Q: What does transition-state theory on rev-vdW-DF2//r2SCAN+rVV10 give for the reaction Ru(EtCp)* + H2 → RuH* + EtCpH on amorphous Si3N4 with 4.3 NH2 and 4.3 NH per nm², carrying the product of N-H* + Ru(EtCp)(NC4H4) → N-Ru(EtCp)* + pyrrole (1.16 nm² cell, gas at 10 Pa) (remark: not checked against measurements; a lower path may exist; its edge-sharing tetrahedra may be unusually reactive; one patch of a glass that a learned potential made; the precursor's own reaction is doubtful; the saddle covers only part of the step; the slab has a lower form; with estimated vibrations)?
A: The log10[k(250 °C)/s⁻¹] for the adsorbed precursor state reacting is 2.1.

Task: estimate the transition-state theory on r2SCAN+rVV10 result for the reaction [C2F3O2]* + HfCl4 → Cl* + [C2F3O2]HfCl3* at a full inhibitor layer of CF3COOH (bound by CF3COOH → C2O2F3* + ½ H2; 6.1 per nm²), less one molecule per cell, on bare Cu(111) slab (1.48 nm² cell, gas at 10 Pa) (remark: not checked against measurements; from a constrained structure, not a true saddle; the top may be a constrained point on the way into the layer; with estimated vibrations).
Answer: log10 of the first-order pre-exponential factor for reaction of the adsorbed species in s⁻¹ at 250 °C 12.7 and log10[k(250 °C)/s⁻¹] for the adsorbed precursor state reacting 9.1

Q: What does transition-state theory on rev-vdW-DF2//r2SCAN+rVV10 give for the reaction RuCpEt(CO)2 → Ru(C5H5)Et(CO)* + CO* (RuCpEt(CO)2 = dicarbonyl(cyclopentadienyl)(ethyl)ruthenium) at a full inhibitor layer of acetylacetone (enol) (bound by Hacac → C5H7O2* + ½ H2; 2.5 per nm²), less one molecule per cell, on bare Ru(0001) slab (1.57 nm² cell, gas at 10 Pa) (remark: not checked against measurements; from a constrained structure, not a true saddle; the top may be a constrained point on the way into the layer; with estimated vibrations)?
A: The log10[k(250 °C)/s⁻¹] for the adsorbed precursor state reacting is 4.7.

Q: What does transition-state theory on r2SCAN+rVV10 give for methoxo(methyl)bis(methylcyclopentadienyl)hafnium adsorbed on 4H-SiC(0001):H (one Si–H bond per topmost Si) (0.98 nm² cell, gas at 10 Pa) (remark: not checked against measurements; on the hexagonally stacked one of this polytype's two terraces)?
A: The base-10 logarithm of the equilibrium fractional coverage of the intact adsorbate at 250 °C, without reactions is -9.1.

Q: What does HSE06-D3(BJ)//r2SCAN+rVV10 give for the reaction [C6H5O3P]H* + HfCl4 → [C6H5O3P]HfCl3* + HCl at a full inhibitor layer of phenylphosphonic acid (bound by PhPO3H2 + OH* → PC6H6O3* + H2O; 3.4 per nm²), less one molecule per cell, on amorphous SiO2 with 4.1 OH/nm² (1.45 nm² cell) (remark: not checked against measurements; one patch of a glass that a learned potential made; the slab has a lower form)?
A: The overall energy change of reaction from isolated reactants to isolated products is -1.21 eV.

Q: What does transition-state theory on rev-vdW-DF2//r2SCAN+rVV10 give for the reaction O-H* + HfCl4 → O-HfCl3* + HCl at a full inhibitor layer of aniline (bound by aniline + NH2* → C6H6N* + NH3; 3.8 per nm²), less one molecule per cell, on amino-functionalized HfO2(001) (monoclinic phase, μ-NH2 coverage 3.8/nm², μ-OH coverage 3.8/nm²) (1.06 nm² cell, gas at 10 Pa) (remark: not checked against measurements; from a constrained structure, not a true saddle; the products lie above the transition state; the slab has a lower form; with estimated vibrations)?
A: The Arrhenius activation energy for reaction from the adsorbed state (250 °C) is 0.94 eV, the log10[k(250 °C)/s⁻¹] for the adsorbed precursor state reacting is 4.6 and the base-10 logarithm of the reactive sticking coefficient, 250 °C is -0.1.

Task: estimate the optB88-vdW//r2SCAN+rVV10 result for MoO2Cl2 adsorbed on a full inhibitor layer of 1,2-ethanedithiol (bound by ethanedithiol → C2H5S2* + ½ H2; 3.4 per nm²), less one molecule per cell, on bare TiN(100) (1.78 nm² cell) (remark: not checked against measurements; the reference layer relaxed to a lower form).
Answer: energy of molecular adsorption, with negative values meaning bound -2.85 eV

Task: estimate the HSE06-D3(BJ)//r2SCAN+rVV10 result for the reaction [C5H4N]H* + Ru(EtCp)2 → [C5H4N]Ru(EtCp)* + EtCpH (Ru(EtCp)2 = bis(ethylcyclopentadienyl)ruthenium) at a full inhibitor layer of pyridine (bound by pyridine → C5H4N* + H*; 2.0 per nm²) on amorphous MoO3 with 4.1 OH per nm² (a model of molybdenum's native oxide) (1.46 nm² cell) (remark: not checked against measurements; a structure isn't fully relaxed; from a constrained structure, not a true saddle; its electronic state is in doubt; one patch of a glass that a learned potential made).
Answer: apparent activation energy relative to the separated reactants 2.47 eV and transition-state energy relative to the adsorbed state 3.36 eV

Q: What does HSE06-D3(BJ)//r2SCAN+rVV10 give for MoO2Cl2 adsorbed on GaN(0001) with a mixed 3:1 OH:H2O termination, one group on every top Ga atom (1.05 nm² cell) (remark: not checked against measurements; includes a rearrangement of the surface; the polar slab has an unscreened field; the slab has a lower form)?
A: The energy of molecular adsorption, with negative values meaning bound is -1.64 eV.

Q: What does transition-state theory on HSE06-D3(BJ)//r2SCAN+rVV10 give for the reaction Ru(C5H5)* + H2 → RuH(C5H5)* + H* (with that H on an atom that held the fragment) on amorphous TiO2 with 4.1 OH per nm², carrying the product of O-H* + RuCp2 → O-Ru(C5H5)* + CpH (1.46 nm² cell, gas at 10 Pa) (remark: not checked against measurements; a lower path may exist; one patch of a glass that a learned potential made; the path runs on past a lower product)?
A: The log10 k_r (reverse reaction, k_r in s⁻¹) at 250 °C is 8.9.

Q: What does transition-state theory on HSE06-D3(BJ)//r2SCAN+rVV10 give for the reaction O-H* + Ru(EtCp)2 → O-Ru(EtCp)* + EtCpH (Ru(EtCp)2 = bis(ethylcyclopentadienyl)ruthenium) at a full inhibitor layer of butanethiol (bound by BuSH + OH* → C4H9S* + H2O; 5.8 per nm²), less one molecule per cell, on hydroxylated hexagonal La2O3(0001) (10.0 OH/nm²) (1.20 nm² cell, gas at 10 Pa) (remark: not checked against measurements; from a constrained structure, not a true saddle; the slab has a lower form; the surface has many forms, and lower ones may exist; with estimated vibrations)?
A: The log10[k(250 °C)/s⁻¹] for the adsorbed precursor state reacting is -55.3.

Q: What does transition-state theory on optB88-vdW//r2SCAN+rVV10 give for the reaction [C4H9S]* + MoCl5 → Cl* + [C4H9S]MoCl4 at a full inhibitor layer of butanethiol (bound by BuSH + OH* → C4H9S* + H2O; 3.8 per nm²), less one molecule per cell, on disordered RuO2 on Ru(0001) with an OH density of 3.8 nm⁻² (ruthenium native-oxide model) (1.57 nm² cell, gas at 10 Pa) (remark: not checked against measurements; from a constrained structure, not a true saddle; its electronic state is in doubt; one patch of a glass that a learned potential made; the adsorbed precursor is ionized, so this holds only at about one per cell; the reference layer relaxed to a lower form; with estimated vibrations)?
A: The Arrhenius activation energy for reaction from the adsorbed state (400 °C) is 0.16 eV and the log10[k(400 °C)/s⁻¹] for the adsorbed precursor state reacting is 9.8.